Calculated properties

Within PET-MAD-S 1.6 (machine-learned potential), In2Ga2Sb3As in P3m1 is found to have an elastic tensor component C$_{44}$ of 21.00 GPa, a ν (Hill average) of 0.279, an empirical-model Hv of 3.679 GPa, an aggregate compressional wave velocity V$_P$ of 3.795 km s⁻¹, a transverse sound velocity v$_t$ of the polycrystalline aggregate of 2.100 km s⁻¹ and a Debye temperature (elastic) of 223.2 K.
SrPdZn4 in P-6m2 was studied in PET-OMat-S (machine-learned potential), where its elastic tensor component C$_{44}$ equals 29.79 GPa, its ν (Hill average) equals 0.308, its aggregate compressional wave velocity V$_P$ equals 3.934 km s⁻¹, its transverse sound velocity v$_t$ of the polycrystalline aggregate equals 2.074 km s⁻¹ and its Debye temperature (elastic) equals 258.5 K.
trigonal Al$_2$As$_6$Ga$_3$Tl in P3m1, No. 156 was studied in PBEsol, where its elastic tensor component C$_{44}$ equals 28.48 GPa, its ν (Hill average) equals 0.273, its aggregate compressional wave velocity V$_P$ equals 4.554 km s⁻¹, its transverse sound velocity v$_t$ of the polycrystalline aggregate equals 2.546 km s⁻¹ and its Debye temperature (elastic) equals 293.1 K.
rhombohedral LiN$_2$Ta in R$\bar{3}$m, No. 166 was studied in SevenNet-0 (machine-learned potential), where its elastic tensor component C$_{44}$ equals 16.55 GPa and its ν (Hill average) equals 0.309.
tetragonal BeHg$_2$Se$_5$Zn$_2$ in I$\bar{4}$m2, No. 119 was studied in MACE-MPA-0 (machine-learned potential), where its elastic tensor component C$_{44}$ equals 29.27 GPa, its ν (Hill average) equals 0.325, its aggregate compressional wave velocity V$_P$ equals 3.680 km s⁻¹, its transverse sound velocity v$_t$ of the polycrystalline aggregate equals 1.875 km s⁻¹ and its Debye temperature (elastic) equals 214.3 K.
Within PET-OMAD-S (machine-learned potential), Sc2AlGa in P4/mmm is found to have an elastic tensor component C$_{44}$ of 82.93 GPa, a ν (Hill average) of 0.280, an aggregate compressional wave velocity V$_P$ of 5.577 km s⁻¹, a transverse sound velocity v$_t$ of the polycrystalline aggregate of 3.085 km s⁻¹ and a Debye temperature (elastic) of 387.6 K.
rhombohedral Bi$_6$O$_8$S in R$\bar{3}$, No. 148 was studied in SevenNet-0 (machine-learned potential), where its elastic tensor component C$_{44}$ equals 12.91 GPa, its ν (Hill average) equals 0.168, its aggregate compressional wave velocity V$_P$ equals 2.214 km s⁻¹, its transverse sound velocity v$_t$ of the polycrystalline aggregate equals 1.399 km s⁻¹ and its Debye temperature (elastic) equals 172.1 K.
rhombohedral Al$_4$AsGa$_2$Sb$_5$ in R3, No. 146 was studied in MACE-MPA-0 (machine-learned potential), where its elastic tensor component C$_{44}$ equals 23.35 GPa, its highest Γ-point phonon frequency of the simulation cell equals 293.9 cm⁻¹, its ΔE$_{mix}$ vs. R3 Al$_2$GaSb$_3$ and R3 Al$_2$GaAs$_3$ equals 6.701 meV per atom, its ν (Hill average) equals 0.286, its empirical-model Hv equals 3.959 GPa and its aggregate compressional wave velocity V$_P$ equals 4.411 km s⁻¹.
Within SevenNet-0 (machine-learned potential), CaZnSi2N4 in I-4 is found to have an elastic tensor component C$_{44}$ of 101.9 GPa, a ν (Hill average) of 0.315, an aggregate compressional wave velocity V$_P$ of 7.651 km s⁻¹, a transverse sound velocity v$_t$ of the polycrystalline aggregate of 3.973 km s⁻¹ and a Debye temperature (elastic) of 585.4 K.
rhombohedral Al$_4$As$_4$CdSe in R3m, No. 160 was studied in PET-OMat-S (machine-learned potential), where its elastic tensor component C$_{44}$ equals 28.98 GPa, its ν (Hill average) equals 0.269, its aggregate compressional wave velocity V$_P$ equals 5.135 km s⁻¹, its transverse sound velocity v$_t$ of the polycrystalline aggregate equals 2.886 km s⁻¹ and its Debye temperature (elastic) equals 328.8 K.
VWCo2Sb2 in P-4m2 was studied in MACE-MPA-0 (machine-learned potential), where its elastic tensor component C$_{44}$ equals 41.59 GPa, its ν (Hill average) equals 0.353, its aggregate compressional wave velocity V$_P$ equals 4.723 km s⁻¹, its transverse sound velocity v$_t$ of the polycrystalline aggregate equals 2.249 km s⁻¹ and its Debye temperature (elastic) equals 294.4 K.
Within MACE-MPA-0 (machine-learned potential), rhombohedral BaCa$_8$P$_6$ in R$\bar{3}$, No. 148 is found to have an elastic tensor component C$_{44}$ of 30.48 GPa, a highest Γ-point phonon frequency of the simulation cell of 259.8 cm⁻¹, a ν (Hill average) of 0.272, an aggregate compressional wave velocity V$_P$ of 5.345 km s⁻¹, a transverse sound velocity v$_t$ of the polycrystalline aggregate of 2.991 km s⁻¹ and a Debye temperature (elastic) of 326.6 K.